Computed values

At the HSE06 ΔSCF on r2SCAN+rVV10 geometries level, a C atom (in C12H15HfS; bonded to 3 H and C; one of 2 alike) of the adsorbed product of the step O-Hf(MeCp)2(OMe)* + H2S → O-Hf(MeCp)2(SH)* + MeOH (earlier: Hf(MeCp)2Me(OMe) binds at O-H and loses Me as CH4) on α-cristobalite SiO2(101) with 4.9 Q³ silanols/nm² (at a coverage of 0.61/nm²) (remark: its lab check passed, but had no case like this; the product may have lower forms) shows a C 1s core ionization energy (relative to the vacuum level of the surface with no adsorbate, calibrated using one experimental peak) of 290.34 eV.